α-cristobalite SiO2(101) with 4.9 single silanols per nm², reaction O-Mn(EtCp)* + H2S → O-Mn(SH)* + EtCpH (co-reactant's ligand exchange; following O-H* + Mn(EtCp)2 → O-Mn(EtCp)* + EtCpH; the grafted Mn is bonded to one O and one OH of the surface), 1.63 nm² cell by HSE06-D3(BJ)//r2SCAN+rVV10 (remark: r2SCAN+rVV10 missed its lab check on barriers) -> activation barrier from the adsorbed state 0.54 eV, energy of the transition state above the separated reactants -0.02 eV, backward barrier from the adsorbed products 0.63 eV, energetic span of the reaction path, desorption included (largest rise from any state to a later one) 0.82 eV
adsorbate-free α-Al2O3(1-102), etch step CH3F(g) → CH3 (on 1 O) + F (on 1 Al) (CH3F breaking its C-F bond), 1.22 nm² surface cell by r2SCAN+rVV10 (remark: not checked against measurements) -> energy barrier from the adsorbed reactants to the transition state 1.67 eV, ΔETS vs. isolated reactants 0.74 eV, backward barrier 2.43 eV
W(110)-(2×1)-O surface (0.5 ML, threefold hollow sites), reaction WF6 → WF5* + F* (dissociative adsorption), 1.13 nm² surface cell by RPBE//r2SCAN+rVV10 (remark: r2SCAN+rVV10 missed its lab check on barriers; a structure isn't fully relaxed; the saddle covers only part of the step; the saddle may be that of another motion) -> activation barrier from the adsorbed state 0.60 eV, energy of the transition state above the separated reactants 1.23 eV, reverse activation barrier Ea(rev) 0.74 eV, overall energy barrier (largest rise from any state to a later one) 1.23 eV
Ge(100)-(2×1), OH + H on every dimer, non-alternating (all OH on the same side of the dimer row), reaction O-H* + Ti(NMe2)4 → O-Ti(NMe2)3* + HNMe2 (first ligand exchange), 1.28 nm² surface cell by ωB97M-V//r2SCAN+rVV10 (remark: r2SCAN+rVV10 missed its lab check on barriers; a lower path may exist) -> activation barrier from the adsorbed state 0.19 eV, energy of the transition state above the separated reactants -0.74 eV, backward barrier from the adsorbed products 0.79 eV, energetic span of the reaction path, desorption included (largest rise from any state to a later one) 0.19 eV
clean Si(001)-2×1, reaction B(CH3)3(g) → B(CH3)2* + CH3* (dissociative adsorption; the two halves go to the two atoms of one dimer) at whichever two nearby dimer atoms give the lowest path (bare Si and bare Si), 2.36 nm² cell by rev-vdW-DF2//r2SCAN+rVV10 (remark: r2SCAN+rVV10 missed its lab check on barriers) -> Ea (from the adsorbed state) 0.27 eV, ΔETS (vs. separated reactants) -0.41 eV, reverse activation barrier Ea,r 1.56 eV, overall energy barrier (largest rise from any state to a subsequent one) 0.27 eV
β-Si3N4(0001) with 6.0 NH2 and 6.0 NH per nm², reaction N-H* + SiMe(OMe)3 → N-SiMe(OMe)2* + MeOH (first ligand exchange), 1.50 nm² cell by HSE06-D3(BJ)//r2SCAN+rVV10 (remark: r2SCAN+rVV10 missed its lab check on barriers; a higher saddle may lie on the way) -> Ea (from the adsorbed state) 1.15 eV, ΔETS (vs. separated reactants) 0.45 eV, backward activation energy from the adsorbed product complex 0.74 eV, overall barrier for reaction and desorption, taken as the largest uphill energy difference from any earlier to any later state 1.15 eV
Si0.5Ge0.5(100)-(2×1), with one F on each dimer atom, etch step F2(g) → F (on a further Ge) + F (on its neighbour Ge and a further Ge), with the surface's Ge-Ge parted (the first reaction of F2 near the Si-Ge back bond of (*Ge)2SiF2; once the site has reacted with 1 F2), near the site: one Ge atom starts bonded to Si at 2.37, Ge at 2.43, Ge at 2.44, Ge at 2.44 Å, 1.22 nm² cell by r2SCAN+rVV10 (remark: this method missed its lab check on barriers; another bond may react more easily; one random arrangement of the alloy) -> intrinsic activation energy (relative to the adsorbed reactant) 0.05 eV, ΔETS (relative to the separated reactants) -0.19 eV, barrier height for the reverse reaction 4.49 eV, overall barrier (largest rise from any state to a later one) 0.05 eV
(111)-oriented aluminum with a clean surface, etch step CF4(g) → CF2 (on 1 Al) + 2 F (each on 1 Al) (CF4 breaking its C-F bond), 1.10 nm² surface cell by rev-vdW-DF2//r2SCAN+rVV10 (remark: not checked against measurements) -> intrinsic activation energy (relative to the adsorbed reactant) 1.08 eV, ΔETS (relative to the separated reactants) 0.94 eV, barrier height for the reverse reaction 2.88 eV, overall barrier (largest rise from any state to a later one) 1.08 eV